Calculated properties

| compound | space group | method | remark | result |
|---|---|---|---|---|
| CoNi$_6$Rh intermetallic | P4/mmm | r²SCAN | - | real part ε$_1$ of the complex permittivity for 633 nm light -15; imaginary dielectric function ε$_2$(633 nm) 27 |
| lanthanum gold silicide (LaAuSi) | P6$_3$/mmc | r²SCAN | - | mean Bader charge on lanthanum atoms 1.66 e; mean Bader charge on gold atoms -1.28 e; mean Bader charge on silicon atoms -0.38 e |
| Ba2ZnSbO6 | Fm-3m | r²SCAN | - | V/N 13.8 Å^3/atom |
| Cu2Pt(NH3)2(CN)6 | P-3m1 | r2SCAN+rVV10 | - | closest N–H contact distance 1.02 Å; closest C–N contact distance 1.16 Å; closest Cu–N contact distance 1.92 Å; closest Pt–C contact distance 2.01 Å |
| Ba$_6$As$_3$Se | P2$_1$/c | r2SCAN+rVV10 | - | net magnetic moment μ 0.09 μB/atom |
| yttrium zirconium germanide (YZrGe) | P4/nmm | r²SCAN | - | average atomic basin volume of yttrium from Bader analysis 17.4 Å3; average atomic basin volume of zirconium from Bader analysis 19.6 Å3; average atomic basin volume of germanium from Bader analysis 32.6 Å3 |
| cesium silver scandium fluoride (Cs$_3$Ag$_2$ScF$_9$) | P$\bar{3}$m1 | r²SCAN | - | (ρλ)_max (worst transport axis) 410 ×10⁻¹⁶ Ω m²; spin polarization of the current -100 % |
| scandium zirconium iron telluride (Sc$_3$Zr$_3$FeTe$_2$) | P$\bar{6}$2m | r²SCAN | - | E$_f$ -0.55 eV per atom |
| CsCr(AsO4)2 | C2/m | r2SCAN+U shifted to the HSE06 gap | - | n$_∞$ 2.37; ion-clamped dielectric constant 5.60; real part of the complex refractive index at 589 nm 2.06; zero-frequency electronic birefringence Δn(0) 0.250; refractive-index anisotropy at 589 nm 1.186; photon energy hν at the 1 per micron onset of direct absorption 1.33 eV |
| Nb5Mo4Ru | P4/mmm | r²SCAN | - | Nb 4d PDOS at E$_F$ (states/eV/Nb atom) 0.31; Mo 4d PDOS at E$_F$ (states/eV/Mo atom) 0.49; Ru 4d PDOS at E$_F$ (states/eV/Ru atom) 0.41 |
| Ta5VSn2 | P-4m2 | r²SCAN | - | V/N 18.1 Å^3/atom |
| rubidium potassium neptunium chloride (Rb$_2$KNpCl$_6$) | P2$_1$/c | r2SCAN+U | - | net magnetic moment μ 0.40 μB/atom |
| Y$_2$RhCuAl$_4$ intermetallic | Amm2 | r²SCAN | - | stiffness coefficient c$_{11}$ 164 GPa; stiffness coefficient c$_{12}$ 88.3 GPa; stiffness coefficient c$_{13}$ 43.4 GPa; stiffness coefficient c$_{22}$ 177 GPa; stiffness coefficient c$_{23}$ 66.0 GPa; stiffness coefficient c$_{33}$ 135 GPa |
| RbTl2LaCl6 | R3 | r2SCAN shifted to the HSE06 gap + SOC | - | n$_∞$ 1.77; ion-clamped dielectric constant 3.13; real part of the complex refractive index at 589 nm 1.81; zero-frequency electronic birefringence Δn(0) 0.025; refractive-index anisotropy at 589 nm 0.028; reciprocal dispersive power 29 |
| Ca$_3$Pd$_3$Sn intermetallic | Cmcm | r²SCAN | - | L* value 76; a* 6; CIELAB b* (+ yellow, − blue) 2; metric chroma C*$_{ab}$ 6 |
| LiSmSn intermetallic | P6$_3$mc | r²SCAN | - | real part ε$_1$ of the complex permittivity for 633 nm light 1.6; imaginary dielectric function ε$_2$(633 nm) 20 |
| La$_2$PdZn$_3$ intermetallic | Pmm2 | r²SCAN | - | average atomic basin volume of lanthanum from Bader analysis 23.4 Å3; average atomic basin volume of palladium from Bader analysis 25.2 Å3; average atomic basin volume of zinc from Bader analysis 21.5 Å3 |
| PrPdSn intermetallic | P$\bar{6}$2m | r²SCAN | - | number of 5p electrons per tin atom in filled states 2.8; DOS-weighted average of E − E$_F$ over occupied Sn 5p states -2.67 eV |
| NH$_2$TeF$_5$ | P2$_1$ | r2SCAN+rVV10 | - | electron effective mass along a direction 4° from [101] 0.80 m₀; electron effective mass m$_e$* along the b direction 0.86 m₀; electron effective mass along a direction 4° from [10$\bar{1}$] 1.1 m₀ |
| FePt$_{12}$Cu$_3$ intermetallic | P4/mmm | r²SCAN | - | average atomic basin volume of iron from Bader analysis 9.3 Å3; average atomic basin volume of platinum from Bader analysis 16.1 Å3; average atomic basin volume of copper from Bader analysis 9.9 Å3 |
| V$_{15}$Au intermetallic | Pmmm | r²SCAN | - | density of states at the Fermi energy including spin-orbit interaction 1.08 per eV per atom |
| La$_2$Ni$_5$Pt$_5$ intermetallic | Pmmm | r²SCAN | - | La 5d PDOS at E$_F$ (states/eV/La atom) 0.25; La 4f PDOS at E$_F$ (states/eV/La atom) 0.051; Ni 3d PDOS at E$_F$ (states/eV/Ni atom) 0.82; Pt 5d PDOS at E$_F$ (states/eV/Pt atom) 0.49 |
| La$_2$Co$_2$Ge$_2$C | C2/m | r²SCAN | - | V/N 18.4 Å^3/atom |
| Ti2Pt8Ge | Immm | r²SCAN | - | mean Bader charge on titanium atoms 1.69 e; mean Bader charge on platinum atoms -0.53 e; mean Bader charge on germanium atoms 0.86 e |
| NaPSe$_4$ | Ama2 | r2SCAN+rVV10 | - | electron effective mass along a 0.051 m₀; m$_e$* along c 6.2 m₀; electron effective mass m$_e$* along the b direction 7.2 m₀ |
| Li$_2$Mg$_3$Au$_2$Cd intermetallic | P$\bar{4}$m2 | r²SCAN | - | E$_f$ -0.47 eV per atom |
| Pu$_3$Au$_4$Al$_2$ intermetallic | C2/m | r²SCAN | - | number of 3p electrons per aluminum atom in filled states 2.1; DOS-weighted average of E − E$_F$ over occupied Al 3p states -3.00 eV |
| BaEr$_2$Si$_3$O$_{10}$ | P2$_1$/m | r²SCAN | - | zz component of the Ba electric-field-gradient tensor in its principal axis system 10.2 ×10²¹ V/m²; η$_Q$(Ba) 0.19; Ba NQCC (absolute value) 58.4 MHz; highest nuclear quadrupole resonance frequency of barium 29.4 MHz |
| Sc$_6$CuSn$_2$ intermetallic | P$\bar{6}$2m | r²SCAN | metallic, and in good metals electrons carry most of the heat | B/G 2.12; longitudinal speed of sound 5.05 km/s; shear wave velocity 2.72 km/s; mean acoustic wave velocity 3.03 km/s; Debye temperature T$_D$ 320 K; minimum lattice contribution to the thermal conductivity 0.73 W/mK |
| CaCu$_4$Ga$_6$ intermetallic | P$\bar{6}$m2 | r²SCAN | - | optical reflectivity R at 450 nm 71 %; optical reflectivity R at 550 nm 69 %; optical reflectivity R at 633 nm 73 %; optical reflectivity R at 650 nm 73 % |
| C22H30N4O6 | P-1 | r2SCAN+rVV10 | - | G-modulus 4.9 GPa; Young's modulus 13.1 GPa; lateral contraction ratio ν 0.33; D$_{calc}$ 1.41 g/cm^3; bulk modulus (K) 12.0 GPa; universal anisotropy index (5G_V/G$_R$ + K$_V$/K$_R$ − 6) 2.8 |
| hafnium tin antimonide (Hf$_2$SnSb$_3$) | P$\bar{4}$m2 | r²SCAN | - | (ρλ)_max (worst transport axis) 53.2 ×10⁻¹⁶ Ω m² |